We ran harmonic transition-state theory on rev-vdW-DF2 on the reaction RuOF4* → RuF4* + O* on Ru(0001) precovered with 11.8 F per nm² (1.02 nm² cell) (remark: this method missed its lab check on clean surfaces' barriers; may be too fast, as any rise to the separated fragments isn't counted) and found that its log10 of the forward rate constant in s⁻¹ (200 °C) is -2.5, its log10 of the forward rate constant in s⁻¹ (300 °C) is -0.4, its log10 of the forward rate constant in s⁻¹ (400 °C) is 1.1 and its log10 of the reaction probability per collision from the gas (300 °C, if the layer doesn't block it) is -14.5. When the reaction Ir(hfac)(CO)2* → Ir(hfac)(CO)* + CO* on Ir(100) (hfac: hexafluoroacetylacetonate) is calculated with harmonic transition-state theory on rev-vdW-DF2 (remark: this method missed its lab check on barriers; the barrier may be too low, as DFT didn't follow the whole path; it probably has a faster way to split), the log10 of the forward rate constant in s⁻¹ (200 °C) is 11.3, the log10 of the forward rate constant in s⁻¹ (300 °C) is 11.5, the log10 of the forward rate constant in s⁻¹ (400 °C) is 11.7 and the log10 of the reaction probability per collision from the gas (300 °C) is 0.0. We ran harmonic transition-state theory on r2SCAN+rVV10//rev-vdW-DF2 on the decomposition of CH₃N(CH₃)CHC(CH₂)O* into CH₃N(CH₂)CHC(CH₂)O* and H* over Ni/Si-terminated NiSi(010) (lattice constants ordered b < a < c) (remark: the same calculation in rev-vdW-DF2 missed its lab check on barriers) and found that its log10 of the forward rate constant in s⁻¹ (200 °C) is 0.8, its log10 of the forward rate constant in s⁻¹ (300 °C) is 3.1, its log10 of the forward rate constant in s⁻¹ (400 °C) is 4.7 and its log10 of the backward rate constant in s⁻¹ (300 °C, per site at unit coverages) is -2.1. We ran harmonic transition-state theory on r2SCAN+rVV10//rev-vdW-DF2 on the reaction SiH₂I₂* → SiHI₂* + H* on Si-terminated tetragonal WSi₂(112) precovered with 9.6 CO per nm² (1.24 nm² cell) (remark: the same calculation in rev-vdW-DF2 missed its lab check on clean surfaces' barriers; the surface itself rearranges; the layer rearranges into a lower form than its reference; an adsorbed state may be short-lived; the layer has a lower arrangement that the search missed; counts from the reactant's rearranged layer; the search may have missed a lower arrangement of the layer; may include a further rebuilding of the surface; the layer is metastable; only an estimate, as no saddle converged) and found that its log10 of the forward rate constant in s⁻¹ (200 °C) is -11.5, its log10 of the forward rate constant in s⁻¹ (300 °C) is -7.3 and its log10 of the forward rate constant in s⁻¹ (400 °C) is -4.3. We ran harmonic transition-state theory on r2SCAN+rVV10//rev-vdW-DF2 on the reaction Mo(PhMe)2* → Mo(cyclo[C(CH2)CHCHCHCHCH])(PhMe)* + H* on Mo(110) precovered with 9.1 CO per nm² (1.75 nm² cell) (remark: the same calculation in rev-vdW-DF2 missed its lab check on clean surfaces' barriers; may be too fast, as any rise to the separated fragments isn't counted) and found that its log10 of the forward rate constant in s⁻¹ (200 °C) is 12.5, its log10 of the forward rate constant in s⁻¹ (300 °C) is 12.6 and its log10 of the forward rate constant in s⁻¹ (400 °C) is 12.8. We ran harmonic transition-state theory on optB88-vdW//rev-vdW-DF2 on the reaction CH2CH(CH2)O* → CH2CHCH2* + O* on Rh(100) (remark: the same calculation in rev-vdW-DF2 missed its lab check on barriers) and found that its log10 of the forward rate constant in s⁻¹ (200 °C) is 7.8, its log10 of the forward rate constant in s⁻¹ (300 °C) is 8.8, its log10 of the forward rate constant in s⁻¹ (400 °C) is 9.6 and its log10 of the backward rate constant in s⁻¹ (300 °C, per site at unit coverages) is 1.5. We ran harmonic transition-state theory on r2SCAN+rVV10//rev-vdW-DF2 on dissociation of adsorbed cyclo[CH₂CH₂CH₂CHCH] into adsorbed cyclo[CH₂CH₂CHCHCH] and adsorbed H on the Si/Ti-terminated C54-TiSi₂(131) slab (axis convention a < b < c) (remark: the same calculation in rev-vdW-DF2 missed its lab check on barriers) and found that its log10 of the forward rate constant in s⁻¹ (200 °C) is 7.5, its log10 of the forward rate constant in s⁻¹ (300 °C) is 8.5, its log10 of the forward rate constant in s⁻¹ (400 °C) is 9.3, its log10 of the backward rate constant in s⁻¹ (300 °C, per site at unit coverages) is 10.3 and its log10 of the reaction probability per collision from the gas (300 °C) is 0.0. We ran harmonic transition-state theory on rev-vdW-DF2 on Al(N(CH₃)₂)* → Al* + N(CH₃)₂* on Al/Ru-terminated RuAl(110) (remark: this method missed its lab check on barriers) and found that its log10 of the forward rate constant in s⁻¹ (200 °C) is 3.4, its log10 of the forward rate constant in s⁻¹ (300 °C) is 4.8, its log10 of the forward rate constant in s⁻¹ (400 °C) is 5.7 and its log10 of the backward rate constant in s⁻¹ (300 °C, per site at unit coverages) is 9.0. When Si(CH₃)₃(N(C(CH₃)(NCH₃))(CH₃))* → Si(CH₃)₂(N(C(CH₃)(NCH₃))(CH₃))* + CH₃* on Ni(111) is calculated with harmonic transition-state theory on r2SCAN+rVV10//rev-vdW-DF2 (remark: the same calculation in rev-vdW-DF2 missed its lab check on barriers), the log10 of the forward rate constant in s⁻¹ (200 °C) is 3.3, the log10 of the forward rate constant in s⁻¹ (300 °C) is 4.9, the log10 of the forward rate constant in s⁻¹ (400 °C) is 6.0, the log10 of the backward rate constant in s⁻¹ (300 °C, per site at unit coverages) is -2.9 and the log10 of the reaction probability per collision from the gas (300 °C) is -0.6. We ran harmonic transition-state theory on r2SCAN+rVV10//rev-vdW-DF2 on the dissociation of adsorbed Hf(NH)Cl₂ into adsorbed Hf(NH)Cl and Cl on the Hf/N-terminated HfN(100) surface (remark: the same calculation in rev-vdW-DF2 missed its lab check on barriers) and found that its log10 of the forward rate constant in s⁻¹ (200 °C) is 6.5, its log10 of the forward rate constant in s⁻¹ (300 °C) is 7.6, its log10 of the forward rate constant in s⁻¹ (400 °C) is 8.4 and its log10 of the backward rate constant in s⁻¹ (300 °C, per site at unit coverages) is 6.8. We ran harmonic transition-state theory on optB88-vdW//rev-vdW-DF2 on the reaction Co(acac)2* → Co(CH3C(O)CHC(CH2)O)(acac)* + H* on Co/Si-terminated CoSi(100) precovered with 2.6 N(CH3)2 per nm² (1.56 nm² cell, acac: acetylacetonate) (remark: the same calculation in rev-vdW-DF2 missed its lab check on clean surfaces' barriers; may be too fast, as any rise to the separated fragments isn't counted) and found that its log10 of the forward rate constant in s⁻¹ (200 °C) is 3.1, its log10 of the forward rate constant in s⁻¹ (300 °C) is 4.6, its log10 of the forward rate constant in s⁻¹ (400 °C) is 5.6 and its log10 of the reaction probability per collision from the gas (300 °C, if the layer doesn't block it) is -1.7. We ran harmonic transition-state theory on optB88-vdW//rev-vdW-DF2 on the reaction Mo((CH3)3CN)2(N(CH3)2)2* → Mo(CH3C(CH2)(CH3)N)((CH3)3CN)(N(CH3)2)2* + H* on Si-terminated tetragonal MoSi2(112) precovered with 19.4 Mo per nm² (1.65 nm² cell) (remark: the same calculation in rev-vdW-DF2 missed its lab check on clean surfaces' barriers; an adsorbed state may be short-lived; may be too fast, as any rise to the separated fragments isn't counted) and found that its log10 of the forward rate constant in s⁻¹ (200 °C) is 7.7, its log10 of the forward rate constant in s⁻¹ (300 °C) is 8.7 and its log10 of the forward rate constant in s⁻¹ (400 °C) is 9.4. When the reaction Al(CH₃)₂Cl* → Al(CH₃)Cl* + CH₃* on Al/Ni-terminated NiAl(110) precovered with 7.5 Cl per nm² (0.94 nm² cell) is calculated with harmonic transition-state theory on r2SCAN+rVV10//rev-vdW-DF2 (remark: the same calculation in rev-vdW-DF2 missed its lab check on clean surfaces' barriers; the layer rearranges into a higher form than its reference, and a lower one may exist; an adsorbed state may be short-lived; only an estimate, as no saddle converged; may be too fast, as any rise to the separated fragments isn't counted), the log10 of the forward rate constant in s⁻¹ (200 °C) is 5.0, the log10 of the forward rate constant in s⁻¹ (300 °C) is 6.3 and the log10 of the forward rate constant in s⁻¹ (400 °C) is 7.2. When the elementary step AlCl₃* → AlCl₂* + Cl* over Al/Rh-terminated RhAl(110) with 15.8 Al adatoms per nm² (1.01 nm² cell) is calculated with harmonic transition-state theory on r2SCAN+rVV10//rev-vdW-DF2 (remark: the same calculation in rev-vdW-DF2 missed its lab check on clean surfaces' barriers; the surface itself rearranges; may be too fast, as any rise to the separated fragments isn't counted), the log10 of the forward rate constant in s⁻¹ (200 °C) is 11.0, the log10 of the forward rate constant in s⁻¹ (300 °C) is 11.3, the log10 of the forward rate constant in s⁻¹ (400 °C) is 11.5 and the log10 of the reaction probability per collision from the gas (300 °C) is 0.0. We ran harmonic transition-state theory on r2SCAN+rVV10//rev-vdW-DF2 on the reaction ZrCp2Cl2* + AlH2* → ZrCp2Cl* + AlH2Cl* on Al-terminated D023-ZrAl3(110) (remark: the same calculation in rev-vdW-DF2 missed its lab check on barriers; the path may rise further; only an estimate, as no saddle converged) and found that its log10 of the forward rate constant in s⁻¹ (200 °C, per site at unit coverages) is 9.3, its log10 of the forward rate constant in s⁻¹ (300 °C, per site at unit coverages) is 9.8, its log10 of the forward rate constant in s⁻¹ (400 °C, per site at unit coverages) is 10.2 and its log10 of the backward rate constant in s⁻¹ (300 °C, per site at unit coverages) is 4.3. When the reaction AlCl3* → AlCl2* + Cl* on Al/Cu-terminated θ-CuAl2(101) is calculated with harmonic transition-state theory on rev-vdW-DF2 (remark: this method missed its lab check on barriers), the log10 of the forward rate constant in s⁻¹ (200 °C) is 12.1, the log10 of the forward rate constant in s⁻¹ (300 °C) is 12.2, the log10 of the forward rate constant in s⁻¹ (400 °C) is 12.3, the log10 of the backward rate constant in s⁻¹ (300 °C, per site at unit coverages) is 12.1 and the log10 of the reaction probability per collision from the gas (300 °C) is 0.0. When the MoO₂Cl₂* + SiI₃* → MoO₂Cl* + SiClI₃* step on the (110) surface of Mo₅Si₃ with Si termination is calculated with harmonic transition-state theory on optB88-vdW//rev-vdW-DF2 (remark: the same calculation in rev-vdW-DF2 missed its lab check on barriers; close to its periodic image, so may depend on the cell's size; the barrier may be far too high, as the top wasn't joined to the reactant; no saddle, as the path falls straight to the products), the log10 of the forward rate constant in s⁻¹ (200 °C, per site at unit coverages) is 10.6, the log10 of the forward rate constant in s⁻¹ (300 °C, per site at unit coverages) is 11.2, the log10 of the forward rate constant in s⁻¹ (400 °C, per site at unit coverages) is 11.7 and the log10 of the backward rate constant in s⁻¹ (300 °C, per site at unit coverages) is 6.6. We ran harmonic transition-state theory on r2SCAN+rVV10//rev-vdW-DF2 on dissociation of adsorbed Si₂H₆ into SiH₃SiH₂* and H* on Si-terminated CoSi₂(111) bearing 0.7 ⁱPr-DAD per nm² (1.49 nm² cell, iPr-dad: 1,4-diisopropyl-1,4-diazabutadiene) (remark: the same calculation in rev-vdW-DF2 missed its lab check on clean surfaces' barriers) and found that its log10 of the forward rate constant in s⁻¹ (200 °C) is 8.6, its log10 of the forward rate constant in s⁻¹ (300 °C) is 9.2, its log10 of the forward rate constant in s⁻¹ (400 °C) is 9.6, its log10 of the backward rate constant in s⁻¹ (300 °C, per site at unit coverages) is -2.2 and its log10 of the reaction probability per collision from the gas (300 °C, if the layer doesn't block it) is -2.3. When the reaction Al(C2H5)2F* → Al(C2H5)F* + C2H5* on Al-terminated Ni2Al3(10-11) is calculated with harmonic transition-state theory on rev-vdW-DF2 (remark: this method missed its lab check on barriers), the log10 of the forward rate constant in s⁻¹ (200 °C) is 9.0, the log10 of the forward rate constant in s⁻¹ (300 °C) is 9.5, the log10 of the forward rate constant in s⁻¹ (400 °C) is 9.9, the log10 of the backward rate constant in s⁻¹ (300 °C, per site at unit coverages) is 7.1 and the log10 of the reaction probability per collision from the gas (300 °C) is 0.0. We ran harmonic transition-state theory on rev-vdW-DF2 on the elementary step Cu(C₂H₅)* → Cu(C₂H₄)* + H* on the Al/Cu-terminated η2-CuAl(001) surface, with cell axes ordered b < c < a (remark: this method missed its lab check on barriers; the barrier may be too low, as DFT didn't follow the whole path) and found that its log10 of the forward rate constant in s⁻¹ (200 °C) is 3.8, its log10 of the forward rate constant in s⁻¹ (300 °C) is 5.5, its log10 of the forward rate constant in s⁻¹ (400 °C) is 6.6 and its log10 of the backward rate constant in s⁻¹ (300 °C, per site at unit coverages) is 8.0. We ran harmonic transition-state theory on r2SCAN+rVV10//rev-vdW-DF2 on the reaction Pt(CH2CHCH2)2* → Pt(CH2CHCH2)* + CH2CHCH2* on Si-terminated PtSi(011) (axes b < a < c) precovered with 15.8 Si per nm² (1.58 nm² cell) (remark: the same calculation in rev-vdW-DF2 missed its lab check on clean surfaces' barriers; the surface itself rearranges; the barrier may be far too high, as the path may not begin at the reactant's lowest pose; the search may have missed a lower arrangement of the layer; may be too fast, as any rise to the separated fragments isn't counted) and found that its log10 of the forward rate constant in s⁻¹ (200 °C) is 2.7, its log10 of the forward rate constant in s⁻¹ (300 °C) is 4.4 and its log10 of the forward rate constant in s⁻¹ (400 °C) is 5.5. We ran harmonic transition-state theory on r2SCAN+rVV10//rev-vdW-DF2 on the reaction H2* + Br* → HBr* + H* on Sc/Si-terminated ScSi(010) (axes c < a < b) (remark: the same calculation in rev-vdW-DF2 missed its lab check on barriers; probably too high; no saddle, and the path may rise further) and found that its log10 of the forward rate constant in s⁻¹ (200 °C, per site at unit coverages) is -10.4, its log10 of the forward rate constant in s⁻¹ (300 °C, per site at unit coverages) is -6.5 and its log10 of the forward rate constant in s⁻¹ (400 °C, per site at unit coverages) is -3.7. When the elementary step SiH₂I₂* → SiH₂I* + I* on TaSi₂(101̄2) (Si termination) with CH₃ pre-adsorbed at 7.9 per nm² (1.53 nm² cell) is calculated with harmonic transition-state theory on r2SCAN+rVV10//rev-vdW-DF2 (remark: the same calculation in rev-vdW-DF2 missed its lab check on clean surfaces' barriers; the surface itself rearranges; an adsorbed state may be short-lived; it may split as it lands; the layer has a lower arrangement that the search missed; a lower path, on which other bonds change too, may exist; the barrier may be too low, as DFT didn't follow the whole path), the log10 of the forward rate constant in s⁻¹ (200 °C) is -11.0, the log10 of the forward rate constant in s⁻¹ (300 °C) is -6.9 and the log10 of the forward rate constant in s⁻¹ (400 °C) is -4.1. We ran harmonic transition-state theory on r2SCAN+rVV10//rev-vdW-DF2 on the reaction Ti(CH3CH(CH3)O)* → Ti(CH3CH(CH2)O)* + H* on Si/Ti-terminated Ti5Si3(0001) (remark: the same calculation in rev-vdW-DF2 missed its lab check on barriers; run without spin, with rev-vdW-DF2's change with spin added; the program warned about an electronic state) and found that its log10 of the forward rate constant in s⁻¹ (200 °C) is 7.5, its log10 of the forward rate constant in s⁻¹ (300 °C) is 8.3, its log10 of the forward rate constant in s⁻¹ (400 °C) is 9.0 and its log10 of the backward rate constant in s⁻¹ (300 °C, per site at unit coverages) is -5.8.